Simulation summary

compound & system & functional & remark & Zn–V pair migration energy along [$\bar{1}$01] (Cu sites) [eV] & Zn–V pair migration energy along [1$\bar{2}$1] (Cu sites) [eV] \\
\hline
lateral Zn diffusion within the coincidence-lattice interface of Cu(111) on N-terminated TiN(111) & 4:3 coincidence cell, rotation angle 30°, TiN strained by -2.4% and -2.4% & RPBE & the same calculation in r2SCAN missed its lab check; an idealized interface & 0.34 & 0.34 \\